initial adduct of HfI$_{4}$ with Si(OH)$_{2}$(OSiH$_{3}$)$_{2}$ in their gas-phase reaction to form Hf(OSi(OH)(OSiH$_{3}$)$_{2}$)I3 and HI, singlet; second reactant: a molecular model of a geminal silanol; surface modeled: silica by ωB97X-D3(BJ) -> entropy difference ΔS vs. free reactants (298 K, 1 bar) -215.8 J/(mol K), Hf–O distance for the extra bond between the two reactants 2.32 Å, Hf–O Mayer BO (additional inter-reactant bond) 0.29, Hirshfeld charge of the first reactant fragment -0.21 e
product complex of the gas-phase ligand exchange Nb(N(CH3)2)5 + AlH3 → NbH(N(CH3)2)4 + AlH2(N(CH3)2), S = 0 by ωB97X-D3(BJ) -> entropy difference ΔS vs. free reactants (298 K, 1 bar) -176.2 J/(mol K), N–Al distance for the extra bond between the two reactants 1.94 Å, N–Al Mayer BO (additional inter-reactant bond) 0.62, Hirshfeld charge of the first reactant fragment 0.19 e